First-principles data

Formula	Space group	System	Theory	Remark	Result
trigonal W₂MoReS₈	P3m1	at 8 GPa	PBE+D3(BJ)	-	lattice parameter a 3.079 Å; cell parameter along the c axis 22.77 Å; calculated density 8.052 g cm⁻³; ⟨d_NN⟩ 2.381 Å; shortest bond length from Mo to its first coordination sphere 2.374 Å; maximum distance from Mo to its first-shell neighbors 2.377 Å
monoclinic Sn₂SiGe₇C₁₀	C2	applied [100]–[001] shear of +2.25%	HSE	-	calculated minimum direct band gap 2.124 eV
hexagonal GdRu₃Pt₃As₄	P6̄m2	-	PBE+U	-	maximum site-projected spin moment 6.890 Bohr magnetons
cubic NbMnCoIn	F4̄3m	-	GGA-PBEsol	-	volume per atom 14.1 A^3/atom
hexagonal HfMoN₂	P6̄m2	-3% (0001) biaxial strain	PET-OMAD-S (machine-learned potential)	-	strain-induced change in total energy 40.99 meV atom⁻¹; average in-plane stress (σ_xx + σ_yy)/2 (tensile > 0) -19.22 GPa
In2AlP2Sb	I-4m2	+1.5% biaxial strain in the (001) plane, other dimensions held	HSE06@PBE	-	calculated band gap 0.75 eV
W2S3Se	P2/m	-	PBE+D3(BJ)	-	formation energy -0.86 eV per atom
orthorhombic NaAgS	Pnma	-	PW91	doubtful: the gap is so narrow that the bands may be crossed or inverted	calculated band gap 0.11 eV